| Formula | Symmetry | Case | Method | Remark | Result | observed |
|---|---|---|---|---|---|---|
| orthorhombic ordered Hf₀.₅Zr₀.₅AuAl | Amm2 | - | r2SCAN+D3(BJ) | - | density of states within about 0.4 eV of the Fermi energy 0.306 states/eV per atom | - |
| cubic LiScNiPb | F4̄3m | - | mBEEF | doubtful | electron band mass 1.02 m0 | - |
| K2NiF4-type calcium orthosilicate | - | uniaxially strained by +0.8% along [110] | PBEsol+D3(BJ) | - | orientationally averaged electronic relative permittivity ε_r,∞ 3.796; directionally averaged long-wavelength refractive index 1.948 | unstrained Ca2SiO4 (β (larnite), P21/c): refractive index 1.715 (at 589 nm) |
| ZrNi2Si2 | I4/mmm | +1.5% uniaxial strain along [001], other dimensions held | DFT-r2SCAN | - | room-temperature resistivity 13.1 μΩ·cm | - |
| rhombohedral ordered AlAs₀.₅Sb₀.₅ | R3̄m | - | DFT-HSE06 | doubtful: it includes the strain energy of another functional's geometry | heat of formation -0.13 eV/atom | - |
| monoclinic NaCl₂ | C2/m | - | PET-OMAD-S (machine-learned potential) | - | lowest zone-centre optic mode frequency (negative when imaginary) 51.84 cm⁻¹ | - |
| 1T-ZrSe2 | P-3m1 | - | OFR2 | - | computed band gap 0.45 eV | optical gap 1.2 eV (C6 (CdI2 type), 298 K) |
| LaZn3Al | I4mm | - | PET-OMat-S (machine-learned potential) | - | heat of formation -0.39 eV/atom | - |
| hexagonal MnIn | P6/mmm | uniaxially strained by +2% along [112̄0] | DFT-HSE06 | - | computed band gap 0.00 eV | - |
| CdBeSSe | Pmn21 | +1.6% biaxial strain in the (001) plane | DFT-r2SCAN | - | ε(0) 9.2 | - |
| monoclinic ordered K₀.₂₅Na₀.₇₅CN | Pm | - | DFT (LDA) | doubtful | electron band mass 4.07 m0 | - |
| sphalerite (zinc(II) sulfide) | - | +2% equibiaxial strain in (110), other strain components zero | DFT-r2SCAN | - | average nearest-neighbor distance 2.358 Å; minimum first-shell coordination distance d_min of S 2.358 Å; first-shell S bond distance (max.) 2.370 Å | - |
| Ti3Au2 | I4/mmm | - | HSE12 | - | computed band gap 0.00 eV | - |
| kawazulite (Bi₂Te₂Se) | - | - | r2SCAN+D3(BJ)-ATM | - | cell volume per atom 33.2 Å^3/atom | - |
| tetragonal Ba₄GeP | P4/mmm | [110], [001] shear strain component = +1.8% | HISS | - | lowest zone-centre optic mode frequency (negative when imaginary) 34.07 cm⁻¹ | - |
| rhombohedral Ca₃Al₂Se₆ | R3 | - | DFT-PBEsol | without LO-TO splitting | maximum zone-center phonon frequency (no LO-TO splitting) 405 cm⁻¹ | - |